{"compound": "TiBr4 adsorbed on Si-terminated C54-TiSi2(111) precovered with 8.8 CH3 per nm²", "system": "1.36 nm² cell", "method": "rev-vdW-DF2", "remark": "the surface itself rearranges; may include a further rebuilding of the surface", "longest Ti-Br bond length within the adsorbate [Å]": 2.37}